formula; symmetry; system; theory; remark; result
bixbyite indium oxide; Ia3̄, no. 206; vacancy-Ga pair (V_In–Ga_In), on the In site with 6 O neighbours at a mean 2.18 Å and the In site with 6 O neighbours at a mean 2.19 Å, net spin 1 μB at charge -2 and 0 μB at charge -3, in a metastable form at charge -2; DFT (r2SCAN); "one charge is never the lowest (negative U); the carrier changes its orbital on the way; such barriers missed their lab check, and real ones can be far lower"; classical capture barrier from the configuration-coordinate curves (electron capture at charge -2) 0.00 eV
amorphous SiO2 with 4.1 OH per nm²; -; "band of the rock of CH3 bonded to Si (mixed with the antisymmetric Si-C stretch of CH3 bonded to Si; the 3rd highest in wavenumber of 3 such; one mode per cell) at the reacting site after the step O-H* + SiMe3(OMe) → O-SiMe2(OMe)* + CH4, 1.5 nm² cell"; DFT-PBEsol; "not checked against measurements; one small patch, and a learned potential made the glass; the product may have lower forms; rough, from few k-points"; infrared intensity (per cell, summed over both in-plane directions) 14 km/mol
amorphous In-Ga-Zn-O (In:Ga:Zn = 1:3:6); -; "O atom (bonded to 1 In and 3 Zn; to 1 In and 2 Zn without the defect; 2.52 Å from the defect) at an O vacancy (charge +2; the missing O was bonded to 1 In and 3 Zn; nearest metals Zn at 2.2 Å, Zn at 2.2 Å, Zn at 2.3 Å, In at 2.4 Å and Zn at 3.0 Å)"; DFT (r2SCAN); "not checked against measurements; a learned potential made the glass; includes a lasting rearrangement of the glass; without the cell's charged background, about 0.2 eV higher per unit of positive charge; with the core hole its sign may differ"; "initial-state O 1s binding-energy shift (relative to its element's mean in the defect-free film) 0.18 eV; initial-state O 1s binding-energy shift (relative to the same atom without the defect) 0.71 eV"
a-InGaZnO₄ (cooling rate 270 K/ps); -; "Ga atom (bonded to 4 O; 3.40 Å from the defect) at an O vacancy with one H 4.6 Å away (charge +1; as H on metal; the missing O was bonded to 1 In and 3 Zn; the metals nearest to the vacant site are Zn at 1.9 Å, Zn at 2.3 Å, In at 2.6 Å, Zn at 2.9 Å and Ga at 3.2 Å)"; LAK on r2SCAN geometries; "such values missed their lab check; a learned potential made the glass; includes a lasting rearrangement of the glass"; quadrupole coupling C_Q of ⁷¹Ga 32.0 MHz
the reaction CH3OH* → CH2OH* + H* on Ru(10-15) precovered with 0.6 cymene per nm²; -; 1.69 nm² cell, cymene: p-cymene; optB88-vdW//rev-vdW-DF2; "the same calculation in rev-vdW-DF2 missed its lab check on clean surfaces' barriers; the search may have missed a lower arrangement of the layer"; "activation barrier from the adsorbed reactant 0.50 eV; reverse activation barrier from the separately adsorbed products 1.01 eV"
aqueous Si-N acid hydrolysis of Si(OH)₃-NHSiH₃ (SiN cluster model) with H₃O⁺; -; 6 further explicit waters, etchant at 1 mol/L, associative path; PBE0-D3(BJ)/SMD//B3LYP-D4; this method missed its lab check; "Gibbs energy of the reactant complex relative to the separated reactants (25 °C) 9.7 kJ/mol; Gibbs energy of the first transition state relative to the separated reactants (Si-O forms, 25 °C) 40.8 kJ/mol; Gibbs energy of the intermediate relative to the separated reactants (adduct, 25 °C) 19.5 kJ/mol; Gibbs energy of the second transition state relative to the separated reactants (Si-N breaks and H transfer, 25 °C) 35.0 kJ/mol; Gibbs energy of the product complex relative to the separated reactants (25 °C) -42.0 kJ/mol"
interstitial H in amorphous Sn-Zn oxide (Sn:Zn = 2:1); -; mean over sites; HISS; "a learned potential made the glass; not checked against measurements; leaves out levels buried in the valence band, so may be too shallow; some of its traps are shallow in r2SCAN, and may ionise in a larger cell"; filled Kohn-Sham defect level relative to the conduction band minimum (charge -1, as a hydroxyl beside two trapped electrons) -1.49 eV
solid Ca(C9H23N3)(C2H12B2N)2 (C9H23N3 has SMILES CN(C)CCN(C)CCN(C)C, C2H12B2N has SMILES [BH3-][N+]([BH3-])(C)C); -; molecular crystal, space group P21/c, 4 formula units per primitive cell, hypothetical packing copied from the Ba analogue; r2SCAN-D4//rev-vdW-DF2; the same calculation in rev-vdW-DF2 missed its lab check on differences between like compounds; "static sublimation energy (no vibrations) 130.9 kJ/mol; sublimation enthalpy at 298 K (estimated as the static energy minus 2RT) 125.9 kJ/mol; D4 dispersion part of the static sublimation energy 80.5 kJ/mol"
Mg3CdTe4; P-43m; Bi on Cd's site, an ordered alloy; DD-RSH-CAM; -; emission width at 300 K (hole capture at charge 0) 0.50 eV
hydroxylated m-ZrO₂(1̄11) at a bridging OH coverage of 4.5 nm⁻²; -; "surface Zr atom (bonded to 6 O, and to F of the adsorbate; 1.5 Å below the adsorbate-free surface's top heavy atom; one of 2 alike) beside intact adsorbed SiF4, coverage 0.75 per nm²"; r2SCAN ΔSCF on r2SCAN+rVV10 geometries; "its lab check passed, but had no case like this; its calibration, in a metal, may not carry over; a bond of the surface opens; less sure for a transition metal in a compound"; core-level Zr 3d5/2 binding energy (from the vacuum level of the adsorbate-free surface, calibrated to one measured line) 186.30 eV
monoclinic hafnium oxide; -; vacancy-Zr pair (V_O–Zr_Hf), charge -1, spin 1/2, on the O site with 4 Hf at a mean 2.20 Å, about C1 symmetry, nucleus: Zr with 6 O at 2.12 to 2.28 Å, part of the defect and with the most spin; DD-PBE0 on HSE06 geometries; "hardly checked against measurements for such a metal; much of the isotropic part may be the PAW potential's error; the isotropic part is numerically unsure by about 3 MHz; the orbital term is left out, and may be large; the isotropic part lacks core polarization"; isotropic ⁹¹Zr hyperfine coupling a 48.1 MHz
initially bare Nb(110), after adsorbing 4.3 I per nm²; -; 0.92 nm² cell; r2SCAN+rVV10; -; "mean Bader charge before the modification (surface Nb bonded to 1 I of the added atoms) -0.10 e; mean Bader charge after the modification (surface Nb bonded to 1 I of the added atoms) 0.05 e; mean length of the intact back bonds to Nb before the modification (surface Nb bonded to 1 I of the added atoms) 2.827 Å; mean length of the intact back bonds to Nb after the modification (surface Nb bonded to 1 I of the added atoms) 2.816 Å"
reaction ScBr* + H* → Sc* + HBr* on Sc/Si-terminated ScSi(010) (axes c < a < b); -; -; r2SCAN+rVV10//rev-vdW-DF2; this method puts whole depositions too far uphill; reaction energy (each species adsorbed separately) 3.46 eV
amorphous oxide of In and Ga in the atomic ratio 1:2; -; "Ga atom (bonded to 4 O; 3.13 Å from the defect) at an O vacancy holding two H (charge +2; as one H on metal and a hydroxyl; the missing O was bonded to 3 Ga; nearest metals Ga at 1.8 Å, Ga at 2.3 Å, Ga at 2.7 Å, Ga at 3.0 Å and Ga at 3.0 Å)"; LAK on r2SCAN geometries; "such values missed their lab check; a learned potential made the glass"; quadrupole coupling C_Q of ⁷¹Ga -14.8 MHz
a free-standing (111) film of 6 cation layers cut from monoclinic (P21/c) HfO2; -; bare, doped with 2 Gd for Hf and 1 O vacancy per 49 Å² cell, dopants in the second cation layer; one-shot HSE06 on r2SCAN+rVV10 orbitals and geometries; not checked against measurements; solution energy (taking up bixbyite Gd2O3 and giving off monoclinic HfO2) 0.083 eV per Gd
Al-site S at the commensurate Al₃Sc(111)/TiN(111) heterointerface, N-terminated on the TiN side; -; one solute atom per 0.87 nm², matched at 1:4 surface cells, rotated by 0°, TiN strained by -3.4% and -3.4%; DFT (r2SCAN); "not checked against measurements; an idealized interface, with no sites tried inside the TiN; the conductor would break within itself first"; free-surface segregation energy from a substitutional site in bulk Al3Sc (negative if bound) (solute on the TiN fracture surface) 0.41 eV
otherwise H-covered GaN(0001); -; "reaction GeH4(g) + NH2* → NH(GeH3)* + H2(g) (exchange with a surface group; the two bonds swap partners) at a surface Ga atom, H on three top atoms in four, a neighbouring Ga bears H, 1.05 nm² cell"; transition-state theory on HSE06-D3(BJ)//r2SCAN+rVV10; "not checked against measurements; the surface rearranged as it relaxed"; "log10 of the rate of crossing the barrier in s⁻¹ (from the gas at 1 Torr, per free site, 700 °C) 2.9; log10 of the rate of crossing the barrier in s⁻¹ (from the gas at 1 Torr, per free site, 900 °C) 2.9; log10 of the rate of crossing the barrier in s⁻¹ (from the gas at 1 Torr, per free site, 1100 °C) 2.9; log10 of the rate constant of crossing the barrier in s⁻¹ (from an intermediate, 700 °C) 6.0; log10 of the rate constant of crossing the barrier in s⁻¹ (from an intermediate, 900 °C) 7.2; log10 of the rate constant of crossing the barrier in s⁻¹ (from an intermediate, 1100 °C) 8.0"
α-alumina; -; Al-site vanadium, charge +2; hybrid DFT (HSE06); -; "on-site force constant of V (softest direction) 30.4 eV/Å²; on-site force constant of V (intermediate direction) 37.1 eV/Å²; on-site force constant of V (stiffest direction) 37.1 eV/Å²"
germanium vacancy near the interface of SiO₂ with the (001) surface of relaxed Si₀.₂₅Ge₀.₇₅; -; 4.7 Å into the Si0.25Ge0.75 from interface 2, at a site bonded to 3 Ge + 1 Si, Fermi level at the VBM of Si0.25Ge0.75, against Ge; DFT (r2SCAN); "one site in one model; includes a wider rearrangement of the stack; not converged with the cell's size; a broken-symmetry spin state; not checked against measurements"; formation energy (charge -2) 3.47 eV
Si3Ge (P-4m2) with V on 6.25% of the Ge sites (7.5×10²⁰ cm⁻³); -; ordered alloy, periodic array of neutral dopants, at the undoped r2SCAN lattice, no spin-orbit coupling; LAK on r2SCAN geometries; not checked against measurements; "mean energy of the majority-spin V d level in the conduction band (above the valence band edge) 1.43 eV; bottom of the majority-spin V d level in the conduction band (above the valence band edge) 1.19 eV; top of the majority-spin V d level in the conduction band (above the valence band edge) 1.96 eV; filling of the majority-spin V d level in the conduction band 0.0 %; share on V of the majority-spin V d level in the conduction band 50 %"
orthorhombic Hf₀.₅Zr₀.₅O₂ sandwiched between W(001) electrodes with 6.0 additional O atoms/nm²; -; "O atom (bonded to 1 W at 2.00 Å and 2 Zr at 2.09 to 2.12 Å; 3.4 Å from the defect's centre; 2.1 Å into the orthorhombic Hf0.5Zr0.5O2 from the electrode's outer plane that the polarization points towards) at C on O's site (in the electrode's outer plane that the polarization points towards) in a stack"; r2SCAN ΔSCF; "atoms' shifts narrowly missed their lab check; one small model of the interface; the stack has a lower, rebuilt form; atoms move off their sites; the shift's zero is unsure by a few tenths of an eV"; core-level O 1s binding-energy shift (relative to the mean line 3 to 5.5 Å from the metal in the orthorhombic Hf0.5Zr0.5O2 without the defect) 0.04 eV
hydrogen-terminated silicon (100)-(2×1) with one hydrogen atom at each end of every dimer; -; "band of the antisymmetric deformation of CH3 bonded to C (mixed with the C-O stretch of O bonded to C and Ir; 9 modes per cell) at the reacting site after the step Si-H* + Ir(acac)3 → Si-Ir(acac)2* + Hacac, 1.2 nm² cell"; r2SCAN+rVV10; "not checked against measurements; the product may have lower forms"; infrared intensity (per cell, field normal to the surface) 33 km/mol
PbF₂ in its bulk form; Fm-3m; etch reaction PbF2(s) + 2 C2H6(g) → Pb(C2H5)2(g) + 2 HF(g); r2SCAN+rVV10; -; overall reaction energy per atom removed 5.78 eV
amorphous oxide of Ga and Zn in the atomic ratio 2:1; -; "Zn atom (bonded to 4 O; 3.54 Å from the defect) at an O vacancy (charge 0; the missing O was bonded to 2 Ga and 1 Zn; nearest metals Ga at 1.6 Å, Zn at 1.8 Å, Ga at 2.3 Å, Ga at 2.5 Å and Zn at 3.4 Å)"; DFT (r2SCAN); "not checked against measurements; a learned potential made the glass; with the core hole its sign may differ"; "initial-state Zn 1s binding-energy shift (relative to its element's mean in the defect-free film) 0.00 eV; initial-state Zn 1s binding-energy shift (relative to the same atom without the defect) 0.04 eV"
palladium monosilicide (PdSi); Pnma, no. 62; MnP-type structure, axes b < a < c, in shear on (101) along [010], other stresses relaxed; RPBE; not checked against measurements; engineering shear strain at the peak stress 14.9 %
the aqueous reaction Si(OH)(CH3)(OSiH3)2 + H2O2 → Si(OH)(OCH3)(OSiH3)2 + H2O; -; undissociated molecules at 1 mol/L in pure water, no explicit solvent; LC-ωPBE-D3(BJ)/SMD//B3LYP-D4; checked against only a few measurements; Gibbs energy of reaction at 25 °C -321.4 kJ/mol
Nb adatom at a close-packed Rh(100) step; -; -; DFT-PBEsol; the same calculation in r2SCAN+rVV10 missed its lab check on barriers; "hopping barrier on the upper terrace 1.139 eV; hopping barrier along the step's foot 0.840 eV; barrier for descending the step by a hop, from its upper edge 1.836 eV; Ehrlich-Schwoebel barrier by a hop (descent saddle less terrace saddle) 1.004 eV; barrier for descending the step by exchange, from its upper edge 0.770 eV; Ehrlich-Schwoebel barrier by exchange (descent saddle less terrace saddle) -0.062 eV"
Pb2ZrTiO6; R3m; interstitial Fe; r2SCAN with HSE06 band edges; "a lower state may be missing; less sure for a partly filled d or f shell; an unsure finite-size correction; the host's gap is unsure"; "transition level above valence band (+5/+4) 0.45 eV; transition level below conduction band (+5/+4) 3.43 eV"
adsorbate-free Co(0001); -; "C atom (in C2H5Zn; bonded to 3 H and C) of the adsorbed product of the step ZnEt2 → ZnEt* + Et*, coverage 1.19 per nm²"; RPBE ΔSCF on r2SCAN+rVV10 geometries; "not checked against measurements; the product may have lower forms; the hole is probably overscreened in this small cell; a charge-transfer final state, so the main line may lie higher"; core-level C 1s binding-energy shift (relative to C bonded to 3 H and C in gaseous ZnEt2, after adding the adsorbate-free surface's work function) -0.97 eV
amorphous Ga-Zn oxide (Ga:Zn = 1:5); -; "O atom (bonded to 1 Ga and 3 Zn; 2.90 Å from the defect) at an O vacancy (charge +2; the missing O was bonded to 2 Ga and 1 Zn; nearest metals Ga at 1.9 Å, Zn at 2.2 Å, Zn at 3.3 Å, Zn at 3.5 Å and Zn at 3.5 Å)"; LAK on r2SCAN geometries; "such values missed their lab check; a learned potential made the glass; includes a lasting rearrangement of the glass"; quadrupole coupling C_Q of ¹⁷O 4.05 MHz
amorphous In-Ga-Zn-O (In:Ga:Zn = 5:1:3); -; "In atom (bonded to 6 O; 3.27 Å from the defect) at interstitial H (charge -1; as H on metal; nearest metals Zn at 1.7 Å, In at 1.9 Å, In at 2.7 Å, In at 3.3 Å and Ga at 3.3 Å)"; LAK on r2SCAN geometries; "such values missed their lab check, which had only other elements; a learned potential made the glass; usually not the lowest form at this charge"; quadrupole coupling C_Q of ¹¹⁵In -226 MHz
the aqueous cleavage of the Nb-O bond of NbO(OH)2-ONbO(OH)2 (a cluster model of Nb2O5) by HCl; -; 3 further explicit waters, etchant at 1 mol/L, its parts already together, a path on which the metal first binds the new group; r2SCAN-D4/SMD//B3LYP-D4; "this method missed its lab check; includes the metal's uptake of water; the metal may hold too few waters; forms with a further bridge, which can be much lower, were left out"; "Gibbs energy of the first transition state relative to the separated reactants (Nb-Cl forms, 25 °C) -26.6 kJ/mol; Gibbs energy of the intermediate relative to the separated reactants (with the bond whole and a new group other than water on the metal, 25 °C) -43.8 kJ/mol; Gibbs energy of the second transition state relative to the separated reactants (Nb-O breaks, 25 °C) -9.4 kJ/mol; Gibbs energy of the product complex relative to the separated reactants (25 °C) -21.3 kJ/mol"